Computed values

SevenNet-l3i5 (machine-learned potential) predicts that MoP2 (C2/m) (at 3 GPa) has an atomic volume of 14.6 Å^3/atom.
HSE12+SOC gives HfMoC2 (P63/mmc) an atomic volume of 11.0 Å^3/atom.
PBEsol gives RbAgH2Cl4 (I222, #23) a frequency of the lowest Γ-point optical mode (negative values denote imaginary frequencies) of 22.60 cm-1, a mean electronic dielectric constant ε∞ of 2.933 and a long-wavelength refractive index n∞ averaged over polarisation directions of 1.713.
PBEsol+DMFT gives Fe3RuPt4 (I4/mmm) (remark: not the ground state) a calculated band gap Eg of 0.00 eV.